Computed values

crystal  system  method  remark  result
(OH + H)/Ge(100)-(2×1) (one pair per dimer, all OH on one side of the row)  Ti atom (in Cl3Ti; bonded to 3 Cl, and to O of the surface) of the adsorbed product of the step O-H* + TiCl4 → O-TiCl3* + HCl, adsorbate coverage of 0.78 per nm²  r²SCAN ΔSCF on r²SCAN+rVV10 geometries  not checked against measurements; the product may have lower forms; less sure for a transition metal in a compound  initial-state contribution to the Ti 2p3/2 core-level shift relative to Ti bonded to 4 Cl in gas-phase TiCl4 -0.98 eV
bare Si(100) p(2×2) surface with tilted dimers  Ti atom (in C6H18N3Ti; bonded to 3 N, and to Si of the surface) of the adsorbed product of the step Ti(NMe2)4 → Ti(NMe2)3* + NMe2*, adsorbate coverage of 0.85 per nm²  r²SCAN ΔSCF on r²SCAN+rVV10 geometries  not checked against measurements; the product may have lower forms; less sure for a transition metal in a compound  initial-state part of the Ti 2p3/2 shift (relative to Ti bonded to 4 N in gaseous Ti(NMe2)4) 2.34 eV